Calculated properties

Compound  Space group  System  Theory  Remark  Energy of formation [eV per atom]  experiment
hexagonal ZIS  P-3m1, No. 164  -  PET-OMat-S+D3(BJ) (machine-learned potential)  -  -0.66  -
In2B4PSb5  P3m1, No. 156  -  r²SCAN  -  0.31  -
BiHgLi  Cmcm, No. 63  -  r²SCAN+rVV10  -  -0.19  -
TiPtPb  F-43m  -  LDA  -  -0.55  -
Al3Ga2Sb5  Cm, No. 8  -  PBEsol  -  -0.11  -
SnGeTe3  P-31m, No. 162  -  r²SCAN+rVV10  -  -0.16  -
MnTe2  Fd-3m  -  LDA  doubtful: it includes the strain energy of another functional's geometry  -0.01  MnTe2 (Pa-3): formation enthalpy = -30 kcal/mol (298 K)
CdAt2  I-42d, No. 122  -  r²SCAN  -  -0.84  -
SnZrSr2O6  C2/m, No. 12  -  SevenNet-0 (machine-learned potential)  -  -2.78  -
Zn2Pb2SSe3  R3m, No. 160  -  MS-PBEl  doubtful: it includes the strain energy of another functional's geometry  -0.44  -
K2NiF4-type calcium orthogermanate  -  -  MACE-MPA-0 (machine-learned potential)  -  -2.60  -
Al7N5As2  R3m, No. 160  -  LDA  doubtful: it includes the strain energy of another functional's geometry  -1.24  -
PbCd2Te3  P3m1  -  r²SCAN  -  -0.45  -
AlPd2Pt  P4/mmm, No. 123  -  PET-OMat-S (machine-learned potential)  -  -0.66  -
Ni5Au3  I-4m2, No. 119  spin-polarized, FM  r²SCAN+rVV10  -  0.13  -
Gd2BaSe3  C2/m, No. 12  -  PBEsol  -  -1.97  -
Cd3Au4Nb2  P-3m1, No. 164  -  LAK  doubtful: it includes the strain energy of another functional's geometry  0.08  -
Ru4Pt5Rh  P4/mmm, No. 123  -  PBEsol  -  0.05  -
Pd2PtHg2O8  C2/m  -  AM05  doubtful: it includes the strain energy of another functional's geometry  -0.38  -
Sn3Ge4Si3  Imm2, No. 44  -  PET-OMAD-S (machine-learned potential)  -  0.09  -
Ir2Ru3Sc6  Immm, No. 71  -  SOGGA  -  -0.57  -
Mg2SrO3  Immm, No. 71  -  HSE06  -  -2.76  -
Al2Ti6P  P-62m, No. 189  -  PBEsol  -  -0.58  -
Ni2AuSn2  P3m1  -  rSCAN  doubtful: it includes the strain energy of another functional's geometry  -0.18  -